| compound | case | theory | remark | O 1s XPS binding energy shift (initial-state approximation) referenced to the mean of all O sites in the defect-free film [eV] | O 1s binding energy shift without final-state effects, relative to the same atom in the absence of the defect [eV] |
|---|---|---|---|---|---|
| amorphous Ga-Zn oxide (Ga:Zn = 5:1) | O atom (bonded to 2 Ga; to 3 Ga without the defect; 1.83 Å from the defect) at interstitial H (charge +1; as a hydroxyl; nearest metals Ga at 2.4 Å, Ga at 2.5 Å, Ga at 2.7 Å, Ga at 3.1 Å and Ga at 3.4 Å) | DFT (r2SCAN) | not checked against measurements; a learned potential made the glass; includes a lasting rearrangement of the glass; without the cell's charged background, about 0.2 eV higher per unit of positive charge; with the core hole its sign may differ | -0.16 | -0.45 |